Simulation summary

r²SCAN+rVV10 with HSE06 band edges gives the Pm-3m TmAu(110)/P-4m2 Ga2AsP(100) [zincblende (110)] interface (remark: this method failed a lab check: a barrier's change between two metals on one substrate; 4f levels left out) an electron barrier of 0.94 eV and a hole barrier of 0.82 eV.